Simulation summary

HfNiSi2 (space group P4/nmm); TM (remark: doubtful: it includes the strain energy of another functional's geometry); formation energy: -0.74 eV/atom
MoNbSe$_{4}$ (space group C2/m, no. 12); r2SCAN+D3(BJ); formation energy: -0.86 eV/atom
Se$_{6}$TaZr$_{2}$ (space group R$\bar{3}$, no. 148); DFT (LDA) (remark: doubtful: it includes the strain energy of another functional's geometry); formation energy: -1.14 eV/atom
Sc$_{5}$Se$_{5}$Si (space group C2/m, no. 12); DFT-PBEsol; formation energy: -1.58 eV/atom
MgSc2Fe (space group P4/mmm); DFT-r2SCAN; formation energy: -0.04 eV/atom
Sm3YRh4 (space group Im-3m); DFT-r2SCAN; formation energy: -0.60 eV/atom
HfZr2TiN4 (space group C2/m); AM05 (remark: doubtful: it includes the strain energy of another functional's geometry); formation energy: -2.03 eV/atom
Al$_{12}$Co$_{3}$NiTa$_{8}$ (space group R$\bar{3}$m, no. 166); MACE-MPA-0 (machine-learned potential); formation energy: -0.42 eV/atom
La2Au (space group Pnma); PET-OMAD-S (machine-learned potential); formation energy: -0.67 eV/atom
AgCuIr$_{2}$Ni$_{12}$ (space group Cmmm, no. 65); BEEF-vdW (remark: doubtful: it includes the strain energy of another functional's geometry); formation energy: 0.10 eV/atom
WFe2Al (space group P4/mmm); optB86b-vdW (remark: doubtful: it includes the strain energy of another functional's geometry); formation energy: -0.21 eV/atom
GeLaTi (space group P4/nmm, no. 129); DFT-PBEsol; formation energy: -0.65 eV/atom
FeCuSb2Te2 (space group Pmc21); DFT-HSE06 (remark: not the ground state); formation energy: -0.07 eV/atom
GaPdRhZn (space group P4mm, no. 99); SevenNet-l3i5 (machine-learned potential); formation energy: -0.58 eV/atom
Ba$_{4}$I$_{4}$Po (space group C2/m, no. 12); PET-MAD-S 1.6 (machine-learned potential); formation energy: -1.92 eV/atom
ordered Sn$_{0.25}$Si$_{0.75}$O$_{2}$ (space group P3m1, no. 156); MACE-MPA-0 (machine-learned potential); formation energy: -2.50 eV/atom